| Crystal | Case | Theory | Remark | Result |
|---|---|---|---|---|
| Ga2O3 in the amorphous phase | O atom (neighbours Ga at 1.84 Å (which has 4 O), Ga at 1.89 Å (5 O), Ga at 1.97 Å (5 O); H at 2.25 Å; 2.24 Å from the defect) at interstitial H (charge -1; as H on metal; nearest metals Ga at 1.5 Å, Ga at 2.4 Å, Ga at 3.1 Å, Ga at 3.2 Å and Ga at 3.3 Å) | HSE06 ΔSCF on r²SCAN geometries | not checked against measurements; a learned potential made the glass; usually not the lowest form at this charge; without the cell's charged background, about 0.2 eV higher per unit of positive charge | core-level O 1s binding-energy shift (relative to its element's mean in the defect-free film) -0.61 eV |
| indium gallium oxide (amorphous, 1 In per 2 Ga) | O atom (neighbours Ga at 1.78 Å (which has 4 O), In at 2.11 Å (5 O), In at 2.15 Å (6 O); 2.78 Å from the defect) at an O vacancy holding one H (charge +1; as H on metal; the missing O was bonded to 3 Ga; nearest metals Ga at 1.6 Å, Ga at 2.8 Å, Ga at 2.9 Å, In at 3.1 Å and Ga at 3.5 Å) | HSE06 ΔSCF on r²SCAN geometries | not checked against measurements; a learned potential made the glass; without the cell's charged background, about 0.2 eV higher per unit of positive charge | core-level O 1s binding-energy shift (relative to its element's mean in the defect-free film) -0.65 eV |
| SiO2 on the polar planes of GaN | O atom (bonded to 3 Si at 1.74 to 1.97 Å; 2.3 Å from the defect's centre; 1.4 Å into the amorphous SiO2 from the interface at the N face (000-1) of GaN) at an O vacancy (charge 0; 2.7 Å into the amorphous SiO2 from the interface at the N face (000-1) of GaN) in a stack | HSE06 ΔSCF | atoms' shifts narrowly missed their lab check; one small model of the interface | core-level O 1s binding-energy shift (relative to the mean line inside the amorphous SiO2 without the defect) 1.00 eV |
| a-In–Ga–Zn–O with cation ratio In:Ga:Zn = 4:1:1 | O atom (of a hydroxyl; neighbours In at 2.21 Å (which has 6 O), In at 2.25 Å (6 O), In at 2.30 Å (6 O); H at 1.018 Å; 1.02 Å from the defect) at interstitial H (charge +1; as a hydroxyl; nearest metals In at 2.5 Å, In at 2.6 Å, In at 2.6 Å, In at 2.7 Å and Ga at 2.8 Å) | HSE06 ΔSCF on r²SCAN geometries | a learned potential made the glass; without the cell's charged background, about 0.2 eV higher per unit of positive charge | core-level O 1s binding-energy shift (relative to its element's mean in the defect-free film) 1.55 eV |
| non-crystalline ZrO2 layer over a non-crystalline Al2O3 underlayer | O atom (bonded to 3 Zr at 2.08 to 2.18 Å; 2.6 Å from the defect's centre; 4.5 Å into the amorphous ZrO2 from the other interface) at an O vacancy (charge 0; 5.5 Å into the amorphous ZrO2 from the interface) in a stack | r²SCAN ΔSCF on HSE06 geometries | atoms' shifts narrowly missed their lab check; one small model of the interface | core-level O 1s binding-energy shift (relative to the same atom without the defect) 0.00 eV |
| rhombohedral lanthanum aluminate | Sr substitutional on La complexed with a F substitutional on O, charge 0, atom: O with 2 Al at 1.89 Å, 3 La at 2.57 to 2.76 Å and 1 Sr at 2.61 Å, 2.6 Å from the defect | HSE06 ΔSCF on r²SCAN geometries | such values missed their lab check | core-level O 1s binding-energy shift (relative to the perfect crystal) -0.10 eV |
| orthorhombic Hf0.5Zr0.5O2 between TiN(111) electrodes with 5.6 more O per nm² | O atom (bonded to 1 Mg at 2.09 Å, 2 Zr at 2.12 to 2.22 Å and 1 Hf at 2.12 Å; bonded to the added Mg; 3.8 Å into the orthorhombic Hf0.5Zr0.5O2 from the electrode's outer plane that the polarization points towards) at Mg on Hf's site (3.0 Å into the orthorhombic Hf0.5Zr0.5O2 from the electrode's outer plane that the polarization points towards) in a stack | PBEsol ΔSCF on r²SCAN geometries | atoms' shifts narrowly missed their lab check; one small model of the interface; the oxide has a head-to-head domain wall; the shift's zero is unsure by a few tenths of an eV | core-level O 1s binding-energy shift (relative to the mean line 3 to 5.5 Å from the metal in the orthorhombic Hf0.5Zr0.5O2 without the defect) -0.05 eV; initial-state part of the O 1s shift (relative to the mean line 3 to 5.5 Å from the metal in the orthorhombic Hf0.5Zr0.5O2 without the defect) -0.09 eV; final-state (screening) part of the O 1s shift (relative to the mean line 3 to 5.5 Å from the metal in the orthorhombic Hf0.5Zr0.5O2 without the defect) 0.04 eV |
| non-crystalline Hf0.5Zr0.5O2 layer over a non-crystalline SiO2 underlayer | O atom (bonded to 1 Si at 1.65 Å and 2 Hf at 2.09 to 2.58 Å; 3.5 Å from the defect's centre; 0.9 Å into the amorphous SiO2 from the interface) at interstitial H (charge +1; 2.0 Å into the amorphous SiO2 from the interface) in a stack | r²SCAN ΔSCF on HSE06 geometries | atoms' shifts narrowly missed their lab check; one small model of the interface; not converged with the cell's size | core-level O 1s binding-energy shift (relative to the same atom without the defect) 0.34 eV |
| GeO2 film on the Ge(001) substrate | O atom (bonded to 2 Ge at 1.73 to 1.80 Å with an angle of 140°; 3.7 Å from the defect's centre; 1.8 Å into the amorphous GeO2 from the interface) at a Ge dangling bond (backed by three Ge) (charge -1; 0.6 Å into the Ge from the interface) in a stack | HSE06 ΔSCF | atoms' shifts narrowly missed their lab check; one small model of the interface | core-level O 1s binding-energy shift (relative to the same atom without the defect) -0.50 eV |
| amorphous Ga-Zn oxide (Ga:Zn = 1:1) | O atom (neighbours Ga at 1.86 Å (which has 4 O), Ga at 1.98 Å (5 O), Zn at 2.01 Å (4 O), Zn at 2.18 Å (5 O); 3.94 Å from the defect) at interstitial H (charge -1; as H on metal; nearest metals Zn at 1.6 Å, Zn at 1.7 Å, Ga at 3.2 Å, Ga at 3.2 Å and Ga at 3.5 Å) | LAK ΔSCF on r²SCAN geometries | not checked against measurements; a learned potential made the glass; usually not the lowest form at this charge; includes a lasting rearrangement of the glass; without the cell's charged background, about 0.2 eV higher per unit of positive charge | core-level O 1s binding-energy shift (relative to its element's mean in the defect-free film) -0.07 eV |
| non-crystalline SiO2 layer over a non-crystalline InGaZnO4 underlayer | O atom (bonded to 1 H at 0.99 Å, 1 Si at 1.69 Å and 1 Zn at 2.05 Å; bonded to the added H; 0.2 Å into the amorphous InGaZnO4 from the interface) at an O vacancy with added H and F (charge +2; 0.3 Å into the amorphous InGaZnO4 from the interface) in a stack | PBEsol ΔSCF on HSE06 geometries | atoms' shifts narrowly missed their lab check; one small model of the interface; includes a wider rearrangement of the stack | core-level O 1s binding-energy shift (relative to the same atom without the defect) 2.62 eV; initial-state part of the O 1s shift (relative to the same atom without the defect) 1.87 eV; final-state (screening) part of the O 1s shift (relative to the same atom without the defect) 0.75 eV |
| non-crystalline Al2O3 layer over a non-crystalline SiO2 underlayer | O atom (bonded to 1 H at 0.96 Å and 2 Al at 1.80 to 1.88 Å; bonded to the added H; 3.0 Å into the amorphous Al2O3 from the interface) at an O vacancy with added 2 H (charge +4; 2.4 Å into the amorphous Al2O3 from the interface) in a stack | HSE06 ΔSCF | atoms' shifts narrowly missed their lab check; one small model of the interface; includes a wider rearrangement of the stack; an unsure alignment; atoms move off their sites; the passivant doesn't stay bonded at the defect | core-level O 1s binding-energy shift (relative to the mean line inside the amorphous Al2O3 without the defect) 3.79 eV |
| HfO2/SiO2 gate stack on Si(110) | O atom (bonded to 2 Si at 1.67 to 1.71 Å with an angle of 121°; 2.6 Å from the defect's centre; 0.9 Å into the amorphous SiO2 from the Si/SiO2 interface at the channel's upper face) at an O vacancy (charge 0; 2.2 Å into the amorphous SiO2 from the SiO2/HfO2 interface nearest the channel's upper face) in a stack | PBEsol ΔSCF on HSE06 geometries | atoms' shifts narrowly missed their lab check; one small model of the interface | core-level O 1s binding-energy shift (relative to the mean line inside the amorphous SiO2 on the channel's upper face without the defect) -1.72 eV; initial-state part of the O 1s shift (relative to the mean line inside the amorphous SiO2 on the channel's upper face without the defect) -0.66 eV; final-state (screening) part of the O 1s shift (relative to the mean line inside the amorphous SiO2 on the channel's upper face without the defect) -1.06 eV |
| Si(110) surface with each outermost Si atom capped by one H atom | O atom (in HO4Ru; bonded to Ru, and to 2 Si of the surface) of reacted RuO4 (split into HO3Ru (with H from the slab, on Si) and O (on Si)), areal coverage of 0.80 per square nanometer | r²SCAN ΔSCF on r²SCAN+rVV10 geometries | not checked against measurements; other products may be lower | core-level O 1s binding-energy shift (relative to O bonded to Ru in gaseous RuO4) -3.44 eV; initial-state part of the O 1s shift (relative to O bonded to Ru in gaseous RuO4) -2.31 eV; final-state (screening) part of the O 1s shift (relative to O bonded to Ru in gaseous RuO4) -1.13 eV |
| overlayer of Al2O3 on (001)-oriented GaAs terminated by gallium atoms | O atom (bonded to 1 Al at 1.81 Å and 2 Ga at 1.91 Å; 1.9 Å from the defect's centre; 0.3 Å into the amorphous Al2O3 from the interface) at a Ga dangling bond (backed by two As and one O) (charge 0; spin moment 1 μB; 0.5 Å into the GaAs from the interface) in a stack | PBEsol ΔSCF on HSE06 geometries | atoms' shifts narrowly missed their lab check; one small model of the interface; the mean of any spin-split line | core-level O 1s binding-energy shift (relative to the same atom without the defect) -0.19 eV |
| monoclinic hafnium oxide | H in an interstitial position complexed with a La substitutional on Hf, charge 0, atom: O with 1 H at 0.98 Å, 2 Hf at 2.18 to 2.20 Å, 1 La at 2.50 Å and 1 O at 2.57 Å, 1.0 Å from the defect | PBEsol ΔSCF on r²SCAN geometries | such values missed their lab check | core-level O 1s binding-energy shift (relative to the same site in the perfect crystal) 1.80 eV; core-level O 1s binding-energy shift (relative to the mean over O's sites in the perfect crystal) 1.56 eV |